1. amorphous indium-zinc oxide (1:3 In:Zn), Zn atom (bonded to 4 O; 3.96 Å from the defect) at an O vacancy (charge +2; the missing O was bonded to 2 In and 1 Zn; nearest metals In at 2.4 Å, In at 2.4 Å, Zn at 2.7 Å, Zn at 3.0 Å and Zn at 3.4 Å): r²SCAN (remark: such values missed their lab check; a learned potential made the glass) ⁶⁷Zn quadrupole coupling constant (C_Q) -21.2 MHz, EFG asymmetry parameter η 0.49
2. hydroxylated monoclinic HfO2(-111), with 2.3 terminal OH and 2.3 bridging OH per nm², band of the bend of OH bonded to Hf (one mode per cell) at the reacting site before the step O-H* + GaEt3 → O-GaEt2* + C2H6, 1.3 nm² cell: PBEsol (remark: not checked against measurements; rough, from few k-points) infrared band strength per cell, summed over the two in-plane axes 86 km/mol
3. CO2 on the Si/Ti-terminated (0001) surface of Ti5Si3: rev-vdW-DF2 (remark: the program warned about an electronic state) shortest adsorbate-to-substrate O–Ti bond distance 2.04 Å, shortest adsorbate-to-substrate C–Ti bond distance 2.13 Å, O–C bond distance in the adsorbate 1.28 Å
4. decomposition of adsorbed HfF4 to adsorbed HfF3 and adsorbed F on silicon-terminated HfSi(210) (indexed with b < c < a): RPBE//rev-vdW-DF2 (remark: this method puts whole depositions too far uphill) reaction energy for separately adsorbed reactants and products 0.16 eV
5. amorphous phase of In-Ga-Zn-O with 3:2:1 cation stoichiometry, In atom (bonded to 5 O; 3.75 Å from the defect) at interstitial H (charge -1; as a hydroxyl; nearest metals Ga at 2.5 Å, In at 2.7 Å, In at 2.9 Å, In at 2.9 Å and In at 3.0 Å): HSE06 on r2SCAN geometries (remark: such values missed their lab check, which had only other elements; a learned potential made the glass; it may ionize in a larger cell; metals trap two of the electrons, and in HSE06 such forms are almost never as stable as charge +1; includes a lasting rearrangement of the glass) ¹¹⁵In quadrupole coupling C_Q (eQV_zz/h) -262 MHz
6. atomic Cl adsorbed on Al/Ni-terminated NiAl(110) precovered with 12.8 Al per nm², 0.94 nm² surface supercell: r2SCAN+rVV10//rev-vdW-DF2 (remark: the same calculation in rev-vdW-DF2 missed its lab check on clean surfaces; the surface itself rearranges) E_ads (negative if bound) -3.83 eV, shift in adsorption energy vs. the clean surface (positive if weaker) -0.38 eV
7. the reaction MoOCl4* → MoOCl3* + Cl* on Si-terminated tetragonal MoSi2(112) precovered with 6.5 Cl per nm², 1.24 nm² cell: RPBE//rev-vdW-DF2 (remark: the saddle has no imaginary mode on a rigid slab; the surface itself rearranges; the layer rearranges into a higher form than its reference, and a lower one may exist; may include a further rebuilding of the surface; it binds differently on the clean surface) difference in gas-referenced transition-state energy between the covered and clean surfaces (covered − clean) 4.04 eV
8. metallic silver, silver-vacancy-assisted migration of silver-site tin, path: the lowest for long-range travel: PBEsol (remark: a rival form or path lies close; this method missed its lab check) E_m(ΔV/V_0 = -1.5%, hydrostatic strain) 0.797 eV, E_m(ΔV/V_0 = +1.5%, hydrostatic strain) 0.732 eV, E_m at -2% biaxial (111) in-plane strain, most favourable orientation 0.804 eV, E_m at +2% biaxial (111) in-plane strain, most favourable orientation 0.692 eV, activation energy for migration in the most favorable orientation, uniaxially stressed along [100] to -1% strain 0.738 eV, activation energy for migration in the most favorable orientation, uniaxially stressed along [100] to +1% strain 0.708 eV
9. cubic yttrium sesquioxide (Ia-3), nitrogen–vacancy complex (N_{O}–V_{Y}), charge -3, spin 1/2, on the Y site with 6 O at a mean 2.28 Å, about C1 symmetry, nucleus: Y with 5 O at 2.12 to 2.40 Å and 1 N at 2.31 Å, 2.31 Å from the atom with the most spin: HSE06 (remark: the isotropic part lacks core polarization) smallest-magnitude principal value of the ⁸⁹Y hyperfine tensor 1.20 MHz, yttrium-89 principal hyperfine coupling of intermediate magnitude 1.73 MHz, ⁸⁹Y principal hyperfine coupling constant (largest in magnitude) -3.78 MHz
10. polar orthorhombic (Pca21) Hf0.5Zr0.5O2 with Al on 6.25% of the cation sites and P on 6.25% of the cation sites, stress-free, one quasi-random Hf14Zr14Al2P2O64 cell, single domain, axis 1 the long one and 3 along the polarization as counted from fluorite: PBEsol (remark: not checked against measurements) elastic constant C44 73 GPa, elastic constant C55 67 GPa, elastic constant C66 84 GPa
11. Si–Si bond cleavage by water in the Si cluster model Si(SiH3)(OH)2-SiH3 in the aqueous phase, microsolvated by 6 additional waters, in pure water, associative channel: ωB97M-V/SMD//B3LYP-D4 (remark: this method missed its lab check) ΔG of the reactant complex vs. separated reactants (25 °C) 9.7 kJ mol⁻¹, Gibbs energy change from the separated reactants to the first intermediate (adduct) at 25 °C 77.3 kJ mol⁻¹, Gibbs free energy of TS2 (Si–Si bond cleavage) relative to the separated reactants at 25 °C 83.0 kJ mol⁻¹, relative free energy of the bond-cleaved second intermediate bearing a new group on its center (25 °C, sum of isolated reactants set to zero) 62.0 kJ mol⁻¹, ΔG(separated reactants → H-transfer TS3) at 25 °C 62.6 kJ mol⁻¹, ΔG of the product complex vs. separated reactants (25 °C) -101.1 kJ mol⁻¹
12. amorphous gallium-zinc oxide (5:1 Ga:Zn), Ga atom (bonded to 6 O; to 5 O without the defect; 3.97 Å from the defect) at interstitial H (charge -1; as a hydroxyl; nearest metals Ga at 2.4 Å, Ga at 2.5 Å, Ga at 2.5 Å, Ga at 2.6 Å and Zn at 2.6 Å): r²SCAN (remark: not checked against measurements; a learned potential made the glass; metals trap two of the electrons; includes a lasting rearrangement of the glass; without the cell's charged background, about 0.2 eV higher per unit of positive charge; with the core hole its sign may differ) Ga 1s binding energy shift without final-state effects, relative to the Ga average in the defect-free film -0.07 eV, Ga 1s binding energy shift in the initial-state approximation, relative to the same atom without the defect -0.19 eV
13. α-Al2O3 (R-3c), C on O's site, charge +4, atom: O with 1 C at 1.32 Å and 2 Al at 1.96 to 1.99 Å, 1.3 Å from the defect: PBEsol ΔSCF on r2SCAN geometries (remark: such values missed their lab check; metastable, as the same atoms form a lower defect) binding-energy shift of the O 1s photoemission peak from its position in the defect-free material 4.35 eV
14. SiCl4(ads) → SiCl3(ads) + Cl(ads) over EtCp-precovered (1.9 per nm²) Co/Si-terminated CoSi(100), 1.56 nm² surface supercell: rev-vdW-DF2 (remark: this method missed its lab check on clean surfaces' barriers; DFT didn't follow the whole path) E_a from the adsorbed reactant 0.41 eV
15. magnesium monoxide, substitutional germanium impurity at the magnesium site, net magnetization 1 μB (q = +1), 0 μB (q = 0): DD-r2SCAN (remark: one charge is never the lowest (negative U); such barriers missed their lab check, and real ones can be far lower) classical electron capture barrier at charge +1 from the configuration coordinate diagram 0.69 eV, Marcus barrier for electron capture in charge state +1 0.57 eV, classical hole-capture energy barrier from the crossing of the configuration-coordinate curves, initial charge 0 2.42 eV, Marcus-theory energy barrier to hole capture, initial charge 0 1.48 eV
16. bare Si(100), with buckled dimers (p(2×2)), Cl atom (bonded to Mo, and to Si of the surface; one of 4 alike) of intact adsorbed MoCl5, coverage 0.85 per nm²: r2SCAN+rVV10 (remark: may be in another magnetic state; at best metastable, as a reacted form is lower) d_Cl-Mo 2.47 Å, Cl–Si bond length to the surface 2.25 Å, height above the topmost non-hydrogen atom of the adsorbate-free surface 1.6 Å
17. Ti:Hf0.25Zr0.75O2 in the non-polar Pbcn phase, 3.12% Ti on cation sites, 0 GPa, Zr24Hf7TiO64 quasirandom supercell, single configuration: r²SCAN (remark: not checked against measurements) calculated electronic band gap (counting any defect levels) 4.0 eV
18. aluminium nitride, germanium–hafnium complex (Ge_{Al}–Hf_{Al}), charge +1, spin 1/2, about C1 symmetry, nucleus: Al with 4 N at 1.88 to 1.90 Å, 5.3 Å from the atom with the most spin: r2SCAN on HSE06 geometries (remark: this charge is never the stable one) ²⁷Al quadrupolar coupling constant 2.46 MHz, Voronoi spin population of the atom 0.005 electrons
19. bare Ge(111), with adatoms and rest atoms (2×2), etch step CH2F2(g) → CH2F (on 1 Ge) + F (on 1 Ge) (CH2F2 breaking its C-F bond), 1.66 nm² supercell: rev-vdW-DF2//r2SCAN+rVV10 (remark: not checked against measurements) barrier height ΔE‡ above the adsorbed pre-reaction complex 1.19 eV, transition-state energy relative to the separated reactants 0.99 eV, reverse activation energy 2.20 eV, overall activation energy (maximum energy increase from any state to any subsequent state) 1.19 eV
20. bare W(110) slab, Cl atom (bonded to 3 W of the surface; one of 3 alike) of reacted InCl3 (split into In (on W) and 3 × Cl (on W)), at a coverage of 0.88/nm²: r2SCAN on r2SCAN+rVV10 geometries (remark: other products may be lower) Bader charge on Cl in the ground state -0.63 e, Bader charge on core-ionised Cl, counting the hole's positive charge -0.12 e, Bader electrons gained by the adsorbate upon core-hole creation (overestimates the charge transfer) 0.54, highest minus lowest initial-state Cl 2p3/2 core-level shift (CLS) among like atoms 0.12 eV
21. La,Y-codoped polar orthorhombic (Pca2_1) Hf0.5Zr0.5O2 with La on 6.25% and Y on 6.25% of the cation sites and compensating vacancies on 3.12% of the O sites, no applied stress, random alloy modelled by one Hf14Zr14La2Y2O62 SQS, single-domain, axis convention: 1 the longest axis, 3 parallel to P on the fluorite-referenced branch: LDA (remark: not checked against measurements) piezo coefficient d33 -2.8 pm/V, piezo coefficient d31 1.9 pm/V, piezo coefficient d32 -2.3 pm/V, piezo coefficient d15 3.6 pm/V, piezo coefficient d24 12.1 pm/V, film piezoelectric modulus d33,f under substrate clamping, along c -2.91 pm/V
22. SnSSe (Se-Sn-S from the bottom) on PtSe2 bilayer as its top layer slides from the AbC AcB into the AbC BaC stacking, stacking order: bottom → top, anions: uppercase, in-plane lattices: strained to match: r2SCAN+rVV10 (remark: not checked against measurements) layer–layer binding energy per unit area, AbC BaC stacked 17.54 meV Å⁻², interlayer sliding energy barrier E_b from AbC BaC stacking order 18.77 meV per unit cell, areal sliding energy barrier out of AbC BaC stacking 1.574 meV Å⁻², interlayer sliding energy barrier E_b from AbC AcB stacking order 12.30 meV per unit cell, ideal interlayer shear strength for sliding from AbC BaC stacking 330 MPa
23. hexagonal Ti2AlN (P6_3/mmc), B bound to the Ti vacancy, B adjacent to 4 Al and 5 Ti, one Al_Ti antisite formed by Al vacating its own site, E_f(vacancy) included, B source: B2H6 (releasing H2), reference state for removed Ti: pure element: r²SCAN (remark: not checked against measurements) solution energy without ZPE correction 4.34 eV, ZPE-corrected solution energy 3.94 eV
24. bare tetragonal W2N(001), of the β-Mo2N type, ordered monolayer of the amine C8H19N (R-NH2 → RNH2*, R = octyl), 5.46 molecules per nm², 1 per cell: rev-vdW-DF2 (remark: this kind of calculation missed its lab check; such changes were mostly too negative; its size may be too small, as electrons can leak through the layer) change in work function after coating (Δφ) -2.53 eV
25. cubic gallium(III) antimonide (F-43m), Sb primary knock-on atom (PKA), E_PKA = 8.29 eV, single run, coordination 4 Ga, 144-atom box, 0 K, recoil angle ≈3° to [-1-1-1] and 3° to a PKA-to-neighbor bond vector, impact parameter b = 0.1 Å for Ga 2.6 Å ahead: r²SCAN (remark: not checked against measurements) highest potential energy of any trajectory frame, referenced to the ideal crystal 6.35 eV
26. amorphous indium-zinc oxide (1:1 In:Zn), O atom (of a hydroxyl; neighbours Zn at 2.03 Å (which has 5 O), In at 2.27 Å (6 O), In at 2.36 Å (5 O); H at 0.984 Å; 0.98 Å from the defect) at interstitial H (charge +1; as a hydroxyl; nearest metals Zn at 2.5 Å, Zn at 2.6 Å, Zn at 2.6 Å, In at 2.6 Å and In at 2.8 Å): r²SCAN (remark: not checked against measurements; a learned potential made the glass; without the cell's charged background, about 0.2 eV higher per unit of positive charge; with the core hole its sign may differ) O 1s binding energy shift without final-state effects, relative to the O average in the defect-free film 0.54 eV, O 1s binding energy shift in the initial-state approximation, relative to the same atom without the defect 0.76 eV
27. Q³ α-cristobalite SiO2(101) surface (4.9 SiOH nm⁻²), band of the O-H stretch of weakly hydrogen-bonded OH bonded to Si (the higher in wavenumber of 2 such; 3 modes per cell) at the reacting site before the step O-H* + SiPh(OMe)3 → O-SiPh(OMe)2* + MeOH, 1.6 nm² supercell: rev-vdW-DF2 (remark: not checked against measurements) IR band intensity per simulation cell (electric field along the surface normal) 8.3 km/mol
28. bare β-Si3N4(0001), etch step Br2(g) → Br (on 1 N and 1 Si) + Br (on 1 Si) (Br2 breaking its Br-Br bond), 1.50 nm² cell: transition-state theory on RPBE//r2SCAN+rVV10 (remark: not checked against measurements; a lower path may exist; the surface is metastable, as it has a lower form) log10 of the forward rate constant (s⁻¹) at 25 °C, starting from the adsorbed reactant 0.3, log10 of the forward rate constant (s⁻¹) at 250 °C, starting from the adsorbed reactant 5.6, log10 of the forward rate constant (s⁻¹) at 600 °C, starting from the adsorbed reactant 8.3
29. polar orthorhombic (Pca21) Hf0.5Zr0.5O2 with Zn on 3.12% of the cation sites and compensating vacancies on 1.56% of the O sites, clamped to the polar phase's (001) plane at 0% biaxial strain, in its own lowest orientation, one quasi-random Zr16Hf15ZnO63 cell: HSE06 on r2SCAN+rVV10 geometries (remark: not checked against measurements) HOMO energy relative to the polar Pca2_1 film, anion-aligned 0.00 eV, E_CBM − E_CBM(polar Pca21 film), aligned at the anions 0.00 eV
30. outward F diffusion at Mo(111), 5.8 F/nm² adlayer (3/cell), weakest-bound atom, 2.15–4.3 Å deep → subsurface ≤ 2.15 Å deep, most stable site of each range, rest on the surface: r2SCAN+rVV10 on rescaled rev-vdW-DF2 geometries (remark: not checked against measurements) overall electronic energy barrier (w/o ZPVE) 0.34 eV
31. monoclinic gallium sesquioxide, zirconium–vacancy complex (Zr_{Ga}–V_{Ga}), 4-fold O-coordinated Ga site (mean distance 1.84 Å) and 4-fold O-coordinated Ga site (mean distance 1.84 Å), total magnetic moment 2 μB for q = +2 and 1 μB for q = +1: r²SCAN (remark: the same atoms are lower as another defect; one charge is never the lowest (negative U); the spin is unsure; the pair isn't bound at some charges; one vibration describes it poorly; from an extrapolated curve; such values missed their lab check) HR factor, q = +2, starting at the q = +1 geometry 56
32. the reaction NH3* → NH2* + H* on Ir(211) precovered with 1.6 (EtCp) per nm², 1.82 nm² cell: rev-vdW-DF2 N-H separation at the saddle point for the dissociating bond 1.57 Å, rigid-slab imaginary frequency at the first-order saddle point, given as a positive number 967 1/cm, Bader charge on the adsorbate in the transition state (net) -0.12 e, ΔE_ZPE‡ for the forward reaction -0.23 eV